Computed values

optB86b-vdW predicts that a bilayer of GaSe-type Ga2SSe (Se-Ga-Ga-S from the bottom) on GaSe-type Ga2SSe (S-Ga-Ga-Se from the bottom) in AbbA CbbC stacking (sites lettered from the bottom, anions in capitals) (remark: not checked against measurements) has an interlayer shear mode of rigid layers of 13.7 cm-1 and an out-of-plane rigid-layer mode frequency of 26.1 cm-1.